Calculated properties

r2SCAN run on CaCsI₃ in R3̄c, #167, (101̄0) surface, 7.5 Å film finished: theoretical band gap = 4.22 eV
SevenNet-l3i5 (machine-learned potential) run on Bi₄La₃Ca in Pm3̄m, #221, substitutional yttrium on the lanthanum site (Y_La), 1 in 12 finished: substitution energy = 0.41 eV
HSE06 run on Mo₄W₅ in I4/mmm, #139, (101) surface, 11.9 Å film finished: work function = 3.93 eV
PBEsol run on Au₆Sr₂Ge₃ in P31m, #157 finished: density of states within about 0.4 eV of the Fermi level = 0.377 states/eV per atom
MACE-MPA-0 (machine-learned potential) run on Ag₅Pt₇ in Pmm2, #25, neutral platinum vacancy defect (Vac_Pt) (site 2 of 5), 36-atom cell, Pt-rich finished: formation energy = 0.80 eV
PBEsol run on MgLa2NbO6 in R-3 finished: density of states within about 0.2 eV of the Fermi level = 0.485 states/eV per atom, shear modulus (Hill average) = 50.00 GPa, Young's modulus (Hill average) = 135.7 GPa, elastic constant C11 = 268.9 GPa, elastic constant C12 = 132.9 GPa, elastic constant C13 = 98.60 GPa
LDA run on LaCaPTe in R3m, #160, (112̄0) surface, 6.5 Å film (remark: doubtful: it includes the strain energy of another functional's geometry) finished: surface energy = 1.10 J/m2
r2SCAN run on Fe₂NbBa₃O₉ in P3̄m1, #164, substitutional cobalt on the iron site (Co_Fe), 1 in 4 finished: lattice constant a = 5.664 Å, lattice constant c = 6.950 Å, mean distance from the doped site to its 6 nearest neighbours = 2.027 Å, change in volume per atom = -0.829 %
HSE12s run on CrNa₂O₄ in I4̄2m, #121, (100) surface, 13.8 Å film finished: theoretical band gap = 4.53 eV
r2SCAN run on TaNi2P2 in P-3m1 finished: volume = 13.4 Å³/atom
GW (G0W0@HSE06) run on MnK₂Cl₆ in Fm3̄m, #225 finished: theoretical band gap = 3.54 eV
HSE12s run on FeCo in Pm3̄m, #221, (110) surface, 9.9 Å film (remark: doubtful: it includes the strain energy of another functional's geometry) finished: surface energy = 2.57 J/m2
HSE06 run on Ta₂CuO₆ in Immm, #71, substitutional aluminum on the copper site (Al_Cu) (site 2 of 2), 1 in 4 (remark: doubtful) finished: theoretical widest gap near the Fermi level = 1.022 eV; vs observed: undoped Ta2CuO6 (phase not stated): band gap 2.4 eV
r2SCAN run on BiGaSr in Pnma, #62, (010) surface, 9.7 Å film finished: ionization energy = 3.70 eV
PET-MAD-S 1.6 (machine-learned potential) run on InAl₃N₄ in Amm2, #38 finished: bulk modulus = 178 GPa
r2SCAN run on Cr₂La₂CSi₂ in I4/mmm, #139, (100) surface, 4.0 Å film finished: mean distance to the nearest neighbour = 2.339 Å, distance between the film's outermost nuclei = 2.759 Å, shortest distance between two atoms = 2.024 Å